Computed values

1. SiO2(101) surface in the α-cristobalite phase with a silanol number of 4.9 OH/nm² (single silanols), etch step (*O)3Si(CH3) + CF3(g) → (*O)3Si(CH2•) + CHF3(g) (CF3• taking H), periodic slab with a lateral area of 1.63 nm²: transition-state theory on r²SCAN+rVV10 (remark: this method missed its lab check on barriers; a barrierless path may exist; semilocal DFT tends to lower or remove radicals' barriers) common logarithm of the rate in s⁻¹ per empty site for crossing the barrier from the gas at 1 Torr and 25 °C -1.3, common logarithm of the rate in s⁻¹ per empty site for crossing the barrier from the gas at 1 Torr and 250 °C 0.1, common logarithm of the rate in s⁻¹ per empty site for crossing the barrier from the gas at 1 Torr and 600 °C 1.0, log10 of the rate constant in s⁻¹ for reaction from the adsorbed state at 25 °C 4.8, log10 of the rate constant in s⁻¹ for reaction from the adsorbed state at 250 °C 7.7, log10 of the rate constant in s⁻¹ for reaction from the adsorbed state at 600 °C 9.3